| compound | case | method | remark | electron affinity [eV] |
|---|---|---|---|---|
| BiSnSbTe4 | ultrathin sheet | GGA-PBEsol | doubtful | 4.35 |